DFT results

[r2SCAN] Mo4InAlC2 in P-6m2, #187: C11 = 323 GPa, C12 = 95.4 GPa, C13 = 145 GPa, C33 = 337 GPa, C44 = 114 GPa
[r2SCAN] Ti2CrIr in P4/mmm: EFG V_zz (Ti) = -0.15 ×10²¹ V/m², (V_xx − V_yy)/V_zz at the Ti site = 0.00, size of the Ti NMR quadrupolar coupling C_Q = 0.874 MHz, frequency of the uppermost Ti NQR line = 0.187 MHz, EFG V_zz (Cr) = 4.11 ×10²¹ V/m², (V_xx − V_yy)/V_zz at the Cr site = 0.00
[r2SCAN] CrTi2Se4 in C2/m: distance between the nearest titanium and selenium atoms = 2.53 Å, distance between the nearest chromium and selenium atoms = 2.61 Å
[r2SCAN] SrY3Co in Pm-3m, #221: avg. Bader charge (Sr) = 0.96 e, avg. Bader charge (Y) = 0.77 e, avg. Bader charge (Co) = -3.25 e